Simulation summary

Zn₀.₂₅Mg₀.₇₅S₀.₉₃₇₅Te₀.₀₆₂₅/MgS interface (substrate: GaAs(001))
functional: HSE06 + spin-orbit coupling
conduction band offset Ec(second layer) − Ec(first layer): 0.203 eV
valence band offset Ev(first layer) − Ev(second layer): 0.934 eV
calculated band gap of the first layer: 3.397 eV
calculated band gap of the second layer: 4.534 eV

AlP/GaP₁₋ₓSbₓ (x = 0.0625) interface (substrate: AlP(110))
functional: HSE06 + spin-orbit coupling
conduction band offset Ec(second layer) − Ec(first layer): 0.545 eV
valence band offset Ev(first layer) − Ev(second layer): -0.852 eV
calculated band gap of the first layer: 2.250 eV
calculated band gap of the second layer: 1.943 eV

ZnₓMg₁₋ₓS (x = 0.3125)/ZnS interface (substrate: Zn₀.₂₅Mg₀.₇₅S(110))
functional: HSE06 + spin-orbit coupling
conduction band offset Ec(second layer) − Ec(first layer): -0.424 eV
valence band offset Ev(first layer) − Ev(second layer): -0.711 eV
calculated band gap of the first layer: 4.012 eV
calculated band gap of the second layer: 2.877 eV

β-(AlₓGa₁₋ₓ)₂O₃ (x = 0.625)/β-AlGaO₃ interface (substrate: β-Ga₂O₃(010))
functional: a dielectric-dependent hybrid + spin-orbit coupling
conduction band offset Ec(second layer) − Ec(first layer): -0.187 eV
calculated band gap of the first layer: 6.367 eV
calculated band gap of the second layer: 6.116 eV

Si₁₋ₓGeₓ (x = 0.9375)/Hg₀.₀₆₂₅Zn₀.₉₃₇₅S₀.₀₆₂₅Se₀.₉₃₇₅ interface (substrate: Ge(110))
functional: HSE06 + spin-orbit coupling
remark: this method failed a lab check: barrier for electrons
conduction band offset Ec(second layer) − Ec(first layer): -0.011 eV

In0.625Al0.375As/In0.5625Al0.0625Ga0.375As on InP(001)
functional: HSE06 + spin-orbit coupling
conduction band offset Ec(second layer) − Ec(first layer): -0.319 eV
valence band offset Ev(first layer) − Ev(second layer): -0.138 eV
calculated band gap of the first layer: 1.149 eV
calculated band gap of the second layer: 0.691 eV

HgₓCd₁₋ₓTe (x = 0.125)/MgSe₁₋ₓTeₓ (x = 0.75) interface (substrate: CdTe(001))
functional: HSE06 + spin-orbit coupling
conduction band offset Ec(second layer) − Ec(first layer): 0.975 eV
valence band offset Ev(first layer) − Ev(second layer): 0.701 eV
calculated band gap of the first layer: 1.013 eV
calculated band gap of the second layer: 2.689 eV

AlAs₁₋ₓSbₓ (x = 0.4375)/Al₀.₁₈₇₅Ga₀.₈₁₂₅As₀.₅₆₂₅Sb₀.₄₃₇₅ interface (substrate: InP(001))
functional: HSE06 + spin-orbit coupling
conduction band offset Ec(second layer) − Ec(first layer): -0.204 eV
valence band offset Ev(first layer) − Ev(second layer): -0.414 eV
calculated band gap of the first layer: 1.553 eV
calculated band gap of the second layer: 0.935 eV